Computed values

- ZB indium(III) arsenide, point defect Nb_In, q = +1, 1 unpaired spin: r2SCAN displacement of Nb from the lattice site 0.00 Å
- V_Al near the Al0.25Ga0.75N/GaN(0001) interface, with the Al0.25Ga0.75N pseudomorphic, in Al0.25Ga0.75N, 1.0 Å from interface 2 (GaN (000-1), N face, against Al0.25Ga0.75N), 4 N neighbours: HISS (remark: one site in one model; a broken-symmetry spin state; the same calculation in HSE06 missed its lab check) effective correlation energy U (charge 0) 0.19 eV
- Ni_ad on free-standing puckered single-layer GeS: r²SCAN+rVV10 + SOC (remark: the same atoms are lower as another defect; such values missed their lab check) transition level above valence band (+1/0) 0.16 eV, transition level below conduction band (+1/0) 1.80 eV, transition level relative to the vacuum level (+1/0) -5.18 eV, transition level above valence band (0/-1) 1.49 eV, transition level below conduction band (0/-1) 0.47 eV, transition level relative to the vacuum level (0/-1) -3.85 eV
- α-cristobalite SiO2(101) with 4.9 single silanols per nm², band of the bend of OH bonded to Si (the highest in wavenumber of 3 such; one mode per cell) at the reacting site after the step O-H* + SiPh(OMe)3 → O-SiPh(OMe)2* + MeOH, 1.6 nm² cell: rev-vdW-DF2 (remark: such values missed their lab check in r2SCAN+rVV10; the product may have lower forms) harmonic wavenumber 1033 cm-1
- w-ZnO:Co with Co at 8.33% of cation sites, stress-free, single Zn44Co4O48 special quasirandom structure, collective polarization reversal through the hexagonal-BN-like intermediate: PBEsol (remark: not checked against measurements; a structure has almost no gap, so the k-mesh may be too coarse) switching barrier 121.4 meV per formula unit, energy of the reversed state relative to the start, with the dopants left in place -0.1 meV per formula unit
- a Ga dangling bond (backed by three N) with added OH near the interface of Si3N4 on the polar faces of GaN, 0.6 Å into the GaN from interface 1, the Ga face, (0001), of GaN against Si3N4: HSE06 (remark: one site in one model; the site was built around H, so may be tight; a lower structure may be missing; its depth differs with its charge; not checked against measurements) passivation reaction energy (negative if exothermic) exchanging atoms with O2 molecules and H2 molecules (Fermi level at mid-gap of GaN) -2.98 eV, passivation reaction energy (negative if exothermic) from H2O, releasing 1/2 H2 (Fermi level at mid-gap of GaN) -0.37 eV
- HfO2 [Pca21], Ti on Hf's site next to interstitial H, charge +2, C1 symmetry, local vibrational mode: the 2nd highest of 3, a bend or wag of H across its bond to O: r2SCAN harmonic wavenumber 982 cm-1, harmonic wavenumber (¹⁸O in place of ¹⁶O at an O 0.97 Å from the defect's H) 980 cm-1
- cleavage of Si2Cl6* into SiCl2SiCl3* + Cl* on a tetragonal MoSi2(112) slab terminated by Si and pre-covered by 2.4 (CH3)3CN per nm², 1.65 nm² surface supercell: rev-vdW-DF2 (remark: the barrier may be too low, as DFT didn't follow the whole path) Si-Cl distance in the transition state (breaking bond) 2.62 Å, magnitude of the transition state's imaginary frequency (rigid slab) 131 cm-1, net Bader charge on the adsorbate in the transition state -0.75 e, zero-point correction to the forward barrier -0.05 eV
- rutile germania [P42/mnm], point defect Co_Ge, charge 0, spin 1/2, about D2h symmetry, nucleus: Ge with 6 O at 1.87 to 1.92 Å, 3.42 Å from the atom with the most spin, mean of 4 alike: DD-PBE0 on HSE06 geometries quadrupole coupling eQVzz/h of ⁷³Ge 18.1 MHz, net spin on the atom (in its Voronoi cell) 0.000 electrons
- gas-phase conversion of RuClF4 to RuCl2F3 via protonolysis by HCl with release of HF: transition-state theory with Eckart tunneling on CCSD(T)//ωB97X-D3(BJ) (remark: the same calculation in ωB97M-V missed its lab check on rates; overstated, as the saddle lies below the reactants; its basis overbinds saddles with such heavy atoms, so the barrier is probably too low) log10 of the rate constant in cm³ molecule⁻¹ s⁻¹ (100 °C, high-pressure limit) -9.8, log10 of the rate constant in cm³ molecule⁻¹ s⁻¹ (200 °C, high-pressure limit) -10.4, log10 of the rate constant in cm³ molecule⁻¹ s⁻¹ (300 °C, high-pressure limit) -10.9, log10 of the rate constant in cm³ molecule⁻¹ s⁻¹ (400 °C, high-pressure limit) -11.1
- 5-coordinated surface site of GaF3 (01-12), reaction Ga* + F* + iPrOH(g) → Ga(OiPr)* + HF(g) at a top Ga atom (originally bonded to 5 F), surface unit cell of 2.01 nm²: HSE06-D3(BJ)//r²SCAN+rVV10 (remark: not checked against measurements) reaction energy of the ligand's uptake -0.25 eV
- 8-formula-unit perovskite BaTiO3 supercell with 1 K for Ba and 1 Nb for Ti, SG Cm, 1 SQS, stress = 0, pseudocubic a ≤ b ≤ c: PBEsol (remark: the same calculation in r2SCAN+rVV10 missed its lab check; the cell is polar, so this may be a frozen ferroelectric's response) soft-mode frequency along a 125 cm-1, soft-mode frequency along b 125 cm-1, soft-mode frequency along c 166 cm-1, soft-mode share of the ionic permittivity along a 0.18, soft-mode share of the ionic permittivity along b 0.18, soft-mode share of the ionic permittivity along c 0.22
- cubic yttria, nearest-neighbor N_O–Hf_Y pair, lowest-energy structure taken separately for each charge: HSE06 (remark: the supercell may bias an open shell's anisotropy; unreliable, as a carrier is only weakly bound; its two charges lie on unlike sites or axes; not checked against measurements) transition level above the valence band top at a hydrostatic volume change of -1.5% (0/-1) 5.512 eV, transition level above the valence band top at a hydrostatic volume change of +1.5% (0/-1) 5.415 eV, transition level above the valence band top at -2% biaxial strain in the (001) plane in the most favourable orientation (0/-1) 5.500 eV, transition level above the valence band top at +2% biaxial strain in the (001) plane in the most favourable orientation (0/-1) 5.360 eV, transition level above the valence band top at -1% strain under uniaxial stress along [110] in the most favourable orientation (0/-1) 5.468 eV, transition level above the valence band top at +1% strain under uniaxial stress along [110] in the most favourable orientation (0/-1) 5.455 eV
- Al(CH3)2F adsorbed on the Al-terminated NiAl(100) surface: detailed balance with unit sticking on r²SCAN+rVV10//rev-vdW-DF2 (remark: the same calculation in rev-vdW-DF2 missed its lab check on binding energies; some starts fell apart, so it may be short-lived) log10 of the desorption rate constant in s⁻¹ (200 °C) -3.6, log10 of the desorption rate constant in s⁻¹ (300 °C) -0.1, log10 of the desorption rate constant in s⁻¹ (400 °C) 2.4
- bare W(110), Si atom (bonded to N and 3 C) of intact adsorbed SiMe3(NEt2), coverage 0.88 per nm²: r²SCAN ΔSCF on r²SCAN+rVV10 geometries (remark: its lab check passed, but had no case like this; the hole is probably overscreened in this small cell) core-level Si 2p3/2 binding energy (from the Fermi level, calibrated to one measured line) 101.27 eV
- non-crystalline In–Ga–Zn oxide with [In]:[Ga]:[Zn] = 2:1:1, O atom (bonded to 2 In and 2 Ga; 2.91 Å from the defect) at an O vacancy (charge +2; the missing O was bonded to 2 In and 1 Ga; nearest metals In at 2.0 Å, In at 2.3 Å, Ga at 2.5 Å, In at 3.1 Å and In at 3.4 Å): LAK on r²SCAN geometries (remark: such values missed their lab check; a learned potential made the glass; includes a lasting rearrangement of the glass) quadrupole coupling C_Q of ¹⁷O 3.22 MHz
- A-lanthana, point defect Ni_La, net magnetization 2 μB (q = -1), 1 μB (q = -2), metastable geometry for q = -2: r2SCAN (remark: it has rearranged away from the named sites; one vibration describes it poorly; the carrier changes its orbital on the way; the host also self-traps holes; such barriers missed their lab check, and real ones can be far lower) classical capture barrier from the configuration-coordinate curves (hole capture at charge -2) 1.09 eV, Marcus capture barrier (hole capture at charge -2) 0.39 eV
- reaction Cu(P(CH3)3)(acac)* → Cu(P(CH3)3)* + acac* on Al-terminated θ-CuAl2(001) precovered with 1.6 acac per nm², 1.83 nm² cell, acac: acetylacetonate: harmonic transition-state theory on rev-vdW-DF2 (remark: this method missed its lab check on clean surfaces' barriers; the layer rearranges into a higher form than its reference, and a lower one may exist; any barrier to entering the layer is left out; only an estimate, as no saddle converged; may be too fast, as any rise to the separated fragments isn't counted) log10 of the reaction probability per collision from the gas (300 °C, if the layer doesn't block it) 0.0
- methyl alcohol adsorbed on a bare (100)-oriented TiC substrate, adsorbed without dissociation, 0.82/nm²: vdW-DF2 (remark: the same calculation in r2SCAN+rVV10 missed its lab check) adsorption energy (negative if bound) -0.67 eV
- amorphous In-Ga mixed oxide with a molar In-to-Ga ratio of 1:1, Ga atom (neighbours O at 1.82, 1.83, 1.86 and 1.87 Å; nearest metal Ga at 3.16 Å; 3.92 Å from the defect) at an O vacancy holding one H (charge 0; as H on metal; the missing O was bonded to 3 In and 1 Ga; nearest metals Ga at 1.7 Å, In at 2.2 Å, In at 2.7 Å, In at 2.8 Å and Ga at 3.5 Å): HSE06 on r²SCAN geometries (remark: not checked against measurements; a learned potential made the glass; this method's Ga and In couplings were 30 to 70% too small in two measured radicals; the isotropic part lacks core polarization; this form is never the stable one in HSE06) isotropic ⁶⁹Ga hyperfine coupling 95.0 MHz, principal ⁶⁹Ga hyperfine value (smallest in size) 90.0 MHz, principal ⁶⁹Ga hyperfine value (middle in size) 91.0 MHz, principal ⁶⁹Ga hyperfine value (largest in size) 104 MHz
- clean Ru(0001), band of the symmetric C-H stretch of CH3 bonded to Al (one mode per cell) at the reacting site after the step AlMe2(OiPr) → AlMe(OiPr)* + Me*, 1.0 nm² supercell: rev-vdW-DF2 (remark: such values missed their lab check in r2SCAN+rVV10; the product may have lower forms) harmonic wavenumber 2920 cm-1
- gaseous Mo(PMe3), name: (trimethylphosphine)molybdenum: ωB97M-V//ωB97X-D3(BJ) (remark: not checked against measurements; a ground state's spin is unsure) adiabatic electron affinity (the anion is in loosely held pieces) 0.44 eV
- β-Si3N4(10-10) with surface group densities of 4.5 nm⁻² for NH2 and 4.5 nm⁻² for NH, etch step (*N)2Si(OH)2 + H2O(g) → (*N)Si(OH)3 + *NH (H2O breaking the Si-N back bond; once the site has reacted with 1 H2O), 1.32 nm² supercell: HSE06-D3(BJ)//r²SCAN+rVV10 theoretical gap of the thin slab with its surface states (before the step) 4.92 eV, highest occupied level of the slab (before the step, relative to vacuum) -5.85 eV, lowest unoccupied level of the slab (before the step, relative to vacuum) -0.93 eV, theoretical gap of the thin slab with its surface states (at the transition state) 5.04 eV, theoretical gap of the thin slab with its surface states (with the products adsorbed) 4.98 eV
- zinc-blende ZnTe, point defect Sc_Zn, total magnetic moment 0 μB for q = +1 and 1 μB for q = 0: HISS (remark: such barriers missed their lab check, and real ones can be far lower) classical capture barrier from the configuration-coordinate curves (electron capture at charge +1) 0.71 eV, Marcus capture barrier (electron capture at charge +1) 0.64 eV, Marcus capture barrier (hole capture at charge 0) 2.46 eV
- adlayer of ZrCp on Al-terminated D023-ZrAl3(110), 1.47 nm² surface supercell: RPBE//rev-vdW-DF2 (remark: not checked against measurements; a forced packing, past saturation) mean formation energy per adsorbate (4.8 per nm², against Zr(s), CH4(g) and H2(g)) 6.03 eV, mean formation energy per adsorbate (5.4 per nm², against Zr(s), CH4(g) and H2(g)) 6.53 eV
- dangling bond on an As atom back-bonded to two Ga atoms close to the As-terminated GaAs(001)/Al2O3 interface, 0.7 Å into the GaAs from interface 1, the upper As-terminated (001) face of GaAs against Al2O3, total charge -1, reaction: As-H + H in a bond of the channel → bare As + H2: HSE06 (remark: one path at one site in one model; the bonds that change differ from those named; the H2 is bound to the site; an end point may not be fully relaxed; the path dips below its end; not checked against measurements) energy of the final state relative to the neutral dangling bond alone, H2 in the gas and an electron at the conduction edge of GaAs -0.47 eV
- ligand dissociation step Rh(hfac)(CO)2(a) → Rh(CO)2(a) + hfac(a) at the (100) face of Rh, hfac: hexafluoroacetylacetonate: harmonic transition-state theory on rev-vdW-DF2 (remark: this method missed its lab check on barriers; the saddle has no imaginary mode on a rigid slab; the barrier may be too low, as DFT didn't follow the whole path) log10 of the forward rate constant in s⁻¹ (200 °C) 3.9, log10 of the forward rate constant in s⁻¹ (300 °C) 5.5, log10 of the forward rate constant in s⁻¹ (400 °C) 6.7, log10 of the backward rate constant in s⁻¹ (300 °C, per site at unit coverages) 5.5, log10 of the reaction probability per collision from the gas (300 °C) 0.0
- surface obtained by adding 7.6 Cl atoms per nm² to bare Mo(100), recoil ejection of MoCl from the surface, whole-group outward normal kick of MoCl (shared ligands counted), surface bonds 9 Mo-Mo + 1 Mo-Cl + 1 Cl-Mo, Mo depth 2.03 Å below the highest atom, 0.79 nm² cell at 0 K: r2SCAN mean Bader charge of the Cl bonded to it (before the kick) -0.58 e, mean Bader charge of the Mo bonded to it (before the kick) 0.17 e
- monoclinic gallium(III) oxide, point defect Rh_Ga, charge +1, spin 1/2, on the Ga site with 6 O at a mean 2.00 Å, about Cs symmetry, nucleus: Ga with 6 O at 1.92 to 2.10 Å, 3.08 Å from the atom with the most spin, mean of 2 alike: PBEsol on HSE06 geometries quadrupole coupling eQVzz/h of ⁶⁹Ga 12.1 MHz, net spin on the atom (in its Voronoi cell) -0.001 electrons
- otherwise bare Ge(001)-(2×1), reaction I* + H* → HI(g) (recombinative desorption) at the two atoms of one dimer (Ge-I and Ge-H), surface cell area 2.56 nm²: r²SCAN+rVV10 (remark: not checked against measurements) reaction energy (to the separated products) 2.24 eV
- sigma-5 (310)[001] symmetric tilt grain boundary in fcc Ir with Mg impurity, solute swapped for an Ir atom 1.8 Å from the plane of the boundary, one per 0.94 nm² of boundary area: r2SCAN (remark: this method missed its lab check) segregation energy from a substitutional site in bulk Ir (negative if bound) 0.17 eV
- amorphous In-Ga oxide (In:Ga = 1:5), H atom (of a hydroxyl; nearest O at 0.964 and 2.30 Å; its O has Ga at 1.97 Å (which has 5 O), Ga at 2.09 Å (5 O), Ga at 2.25 Å (5 O)) at interstitial H (charge -1; as a hydroxyl; nearest metals Ga at 2.6 Å, Ga at 2.6 Å, Ga at 2.8 Å, Ga at 2.8 Å and In at 3.0 Å): r2SCAN (remark: such values missed their lab check, which had only other elements; a learned potential made the glass; the structure isn't a minimum in HSE06; metals trap two of the electrons, and in HSE06 such forms are almost never as stable as charge +1; includes a lasting rearrangement of the glass) quadrupole coupling C_Q of ²H 0.299 MHz, field-gradient asymmetry η 0.03